DFT results

According to r²SCAN+rVV10 on rev-vdW-DF2 geometries, an ordered monolayer of the thiol C11H24OS (R-SH → RS* + H*, R = 11-hydroxyundecyl, H* on a surface anion) on unmodified ZrO2(-111) in the monoclinic phase (packing density 4.51 molecules/nm², 2 per supercell) (remark: not checked against measurements; protons moved, so the layer isn't quite the equation's product) has a SAM formation energy per molecule vs the unfunctionalized surface and gas-phase precursor (negative if exothermic) of -2.23 eV.